We ran WC on LaYRu₆Sn₄ [P6/mmm] and found that its DOS near E_F (about ±0.4 eV) is 1.083 states/eV per atom, its near-E_F spin polarization is -7.60 % and its highest spin moment of any atom is 0.224 Bohr magnetons. We ran PBEsol on ordered InP₀.₅As₀.₅ [F-43m] (-1.6% (001) biaxial strain) and found that its average volume per atom is 26.2 Å³/atom. We ran PBEsol on a sheet of AuGaBr4 (on the lattice of AgGaBr4) and found that its calculated E_gap is 0.80 eV. We ran MACE-MPA-0 (machine-learned potential) on SnSi₁₁ [Cm] and found that its average volume per atom is 21.6 Å³/atom. When CaF2-type CoSi₂ (strained +4.5% in shear between [001] and [110]) is calculated with PBE, the mean nearest-neighbour (NN) spacing is 2.301 Å, the shortest Co–neighbor distance in the first coordination shell is 2.301 Å and the largest Co–ligand distance in the first coordination shell is 2.339 Å. When zinc-blende CdTe [F-43m] is calculated with PBEsol, the crystal density is 5.819 g/cm³, the mean nearest-neighbour (NN) spacing is 2.812 Å, the a is 6.495 Å and the average Te-site bond length (4 nearest neighbors) is 2.812 Å. Measurements on CdTe (F-43m) find a density of 5.85 g/cm³ (polycrystal, hot-pressed) and a = 6.481 Å (zincblende, 300 K). When InF3 [R-3c] is calculated with r2SCAN, the a is 5.246 Å, the c lattice constant is 14.71 Å, the crystal density is 4.884 g/cm³, the mean nearest-neighbour (NN) spacing is 2.083 Å, the shortest F–neighbor distance in the first coordination shell is 2.083 Å and the largest F–ligand distance in the first coordination shell is 2.083 Å. When it is measured, a = 5.419, c = 14.43 Å (VF3 type) and the density is 4.39 g/cm³ (hexagonal, 298 K). When Ta [Im-3m] (+0.8% uniaxial strain along [110]) is calculated with PBE, the DOS near E_F (about ±0.2 eV) is 1.355 states/eV per atom, the average band velocity magnitude at E_F is 5.846 10⁵ m/s, the elastic strain energy is 0.629 meV per atom and the σ_uniaxial (tensile > 0) is 1.424 GPa.